Simulation summary

DFT (PBEsol) run on PtAu₄Cu₅ (No. 123), (101)-oriented surface, 11.0 Å film (remark: doubtful) finished: average DOS within approximately ±0.2 eV of the Fermi level = 0.412 states/eV per atom
HSE12s run on CaSc4Pd5 (P4/mmm) finished: average DOS within approximately ±0.2 eV of the Fermi level = 0.450 states/eV per atom
r2SCAN meta-GGA run on Mg₁₄AgIn (No. 123), neutral vacancy on the magnesium sublattice (site 4 of 5), 32-atom cell, from the pure elements (remark: doubtful) finished: defect formation enthalpy ΔHf = 1.04 eV
evGW0@r2SCAN run on ordered Cs₀.₅K₀.₅NaTe₀.₂₅Se₀.₇₅ (No. 6) finished: calculated band-gap energy = 3.54 eV
HSEsol+SOC run on Ba₂SrS₃ (No. 71), (100)-oriented surface, 11.0 Å film finished: EA = 1.75 eV
LAK run on MgPb₂S₂Se (No. 139), neutral vacancy on the lead sublattice, 30-atom cell, from the pure elements (remark: doubtful: it includes the strain energy of another functional's geometry) finished: defect formation enthalpy ΔHf = 2.80 eV
DFT (PBEsol) run on Nb₈Pt (No. 139), (110)-oriented surface, 13.7 Å film finished: specific surface energy = 2.74 J/m²
DFT (PBEsol) run on PbGe₃ (No. 115), neutral lead interstitial, 32-atom cell finished: displacement d_max of the most displaced host atom = 2.880 angstrom
r2SCAN meta-GGA run on Zr₂PS₂ (No. 166) finished: average DOS within approximately ±0.2 eV of the Fermi level = 0.377 states/eV per atom
DFT (PBEsol) run on Zr2Al3 (Fdd2), (100) surface, 7.2 Å film finished: specific surface energy = 1.93 J/m²
r2SCAN meta-GGA run on ThCo₉Si₂ (No. 141), neutral vacancy on the cobalt sublattice (10-fold site), 24-atom cell, from the pure elements finished: defect formation enthalpy ΔHf = 1.32 eV
r2SCAN+SOC run on YSc₂Te₄ (No. 12), (001)-oriented surface, 6.4 Å film finished: vacuum work function = 4.90 eV